Calculated properties

| crystal | symmetry | case | method | remark | result |
|---|---|---|---|---|---|
| carborundum | P6_3mc | substitutional Sc on the Si site at the C core of the vacancy Frank partial, polytype 4H, Burgers vector b = 1/4[0001], line sense ⟨11-20⟩, fault lying in (0001), best core structure located, defects 12.3 Å apart along the core | r²SCAN | not checked against measurements | (+1/0) transition level above the bulk valence band maximum for the defect at the dislocation core 0.90 eV; (0/-1) transition level above the bulk valence band maximum for the defect at the dislocation core 1.14 eV; ε(0/-1) − E_VBM in the bulk 0.24 eV |
| boron monoarsenide | F-43m | B-site P in the core of the 30° B-core Shockley partial, Burgers vector 1/6⟨112⟩, line along ⟨110⟩, glide plane (111), core structure: glide set, with its core atoms paired along the line, one defect per 13.5 Å of line | r²SCAN | not checked against measurements | ε(+2/+1) − E_VBM in the bulk 0.65 eV; ε(+1/0) − E_VBM in the bulk 1.06 eV |
| indium(III) phosphide | F-43m | P-site Ga at the 90° In-core Shockley partial, Burgers vector 1/6⟨112⟩, line along ⟨110⟩, glide plane (111), core structure: glide set, with the double-period reconstruction, one defect per 16.7 Å of line | r²SCAN | not checked against measurements | ε(+1/0) − E_VBM in the bulk 0.26 eV; ε(0/-1) − E_VBM in the bulk 0.54 eV; ε(-1/-2) − E_VBM in the bulk 0.87 eV |
| aluminium phosphide | F-43m | Al-site Mg in the core of the 30° Al-core Shockley partial, Burgers vector 1/6⟨112⟩, line along ⟨110⟩, glide plane (111), core structure: glide set, with its core atoms paired along the line, one defect per 15.5 Å of line | r²SCAN | not checked against measurements | ε(0/-1) − E_VBM in the bulk 0.12 eV |
| Si | Fd-3m | interstitial W at the perfect screw dislocation, Burgers vector 1/2⟨110⟩, line along ⟨110⟩, core structure: glide set, reconstructed with a double period, one defect per 15.4 Å of line | r²SCAN | not checked against measurements | ε(+1/0) − E_VBM in the bulk 0.12 eV |
| gallium(III) arsenide | F-43m | As_Ga at the Ga core of the perfect 60° dislocation, Burgers vector 1/2⟨110⟩, line along ⟨110⟩, glide plane (111), core structure: glide set, with a 5/7 ring and a single period, one defect per 16.0 Å of line | r²SCAN | not checked against measurements | ε(+2/+1) − E_VBM in the bulk 0.22 eV; ε(+1/0) − E_VBM in the bulk 0.61 eV |
| AlAs | F-43m | interstitial Cu at the As core of the 30° Shockley partial, Burgers vector 1/6⟨112⟩, line along ⟨110⟩, glide plane (111), core structure: glide set, with its core atoms paired along the line, one defect per 16.1 Å of line | r²SCAN | not checked against measurements | ε(+1/-1) − E_VBM in the bulk 1.80 eV |
| AlN | P63mc | P on N's site at the threading mixed (a+c) dislocation, Burgers vector 1/3⟨11-23⟩, line along [0001], glide plane (1-100), lowest core structure found, one defect per 10.0 Å of line | HSE06 on r²SCAN geometries | not checked against measurements | ε(+1/0) − E_VBM in the bulk 0.91 eV |
| germanium | Fd-3m | interstitial cobalt atom at a 30° Shockley partial dislocation, Burgers vector 1/6⟨112⟩, line along ⟨110⟩, glide plane (111), core structure: glide set, with its core atoms paired along the line, one defect per 16.1 Å of line | r²SCAN | not checked against measurements | (+1/0) transition level above the bulk valence band maximum for the defect at the dislocation core 0.13 eV |
| gallium(III) phosphide | F-43m | interstitial Ni at the core of the 90° Shockley partial dislocation with Ga core atoms, Burgers vector 1/6⟨112⟩, line along ⟨110⟩, glide plane (111), core structure: glide set, with the double-period reconstruction, one defect per 15.4 Å of line | r²SCAN | not checked against measurements | ε(+1/0) − E_VBM in the bulk 0.22 eV |
| boron nitride | F-43m | Si replacing B at a full screw dislocation, Burgers vector 1/2⟨110⟩, line along ⟨110⟩, lowest-energy core found, one defect per 10.2 Å of dislocation line | r²SCAN | not checked against measurements | (+1/0) transition level above the bulk valence band maximum for the defect at the dislocation core 2.97 eV; (0/-1) transition level above the bulk valence band maximum for the defect at the dislocation core 3.08 eV |
| C | Fd-3m | O on C's site at the 30° Shockley partial, Burgers vector 1/6⟨112⟩, line along ⟨110⟩, glide plane (111), core structure: glide set, with its core atoms paired along the line, one defect per 10.1 Å of line | HSE06 on r²SCAN geometries | not checked against measurements | ε(+1/0) − E_VBM in the bulk 2.06 eV; ε(0/-1) − E_VBM in the bulk 4.11 eV; ε(-1/-2) − E_VBM in the bulk 5.13 eV |
| aluminium antimonide | F-43m | Al-site Ga at the 90° Sb-core Shockley partial, Burgers vector 1/6⟨112⟩, line along ⟨110⟩, glide plane (111), core structure: glide set, with the double-period reconstruction, one defect per 17.5 Å of line | r²SCAN | not checked against measurements | (0/-2) transition level above the bulk valence band maximum for the defect at the dislocation core 0.63 eV |
| gallium(III) antimonide | F-43m | interstitial O at the core of the 90° Shockley partial dislocation with Sb core atoms, Burgers vector 1/6⟨112⟩, line along ⟨110⟩, glide plane (111), core structure: glide set, with the double-period reconstruction, one defect per 17.3 Å of line | r²SCAN | not checked against measurements | (0/-2) transition level above the bulk valence band maximum for the defect at the dislocation core 0.25 eV |